formula & system & theory & remark & shortest O-Ru contact [Å] & mean net atomic charge of the O solutes from Bader analysis [e] & average Voronoi volume of the O solute atoms [Å^3] \\
\hline
hcp-Ru asymmetric 77° (9 $\bar{5}$ $\bar{4}$ $\bar{3}$)/($\bar{3}$ 8 $\bar{5}$ $\bar{7}$) grain boundary with O impurities & lowest arrangement found, 8.69 solute atoms per nm² & DFT (r2SCAN) & the solute changed the boundary's structure; a lower structure may exist & 1.94 & -0.89 & 11.7 \\